DFT results

- HfZrNiS4 [Cm, monoclinic], (001)-plane biaxial strain: +2%, cell clamped out of plane: DFT-r2SCAN mean nearest-neighbour (NN) spacing 2.373 Å, minimum first-shell distance around Hf 2.497 Å, maximum first-shell bond length around hafnium 2.915 Å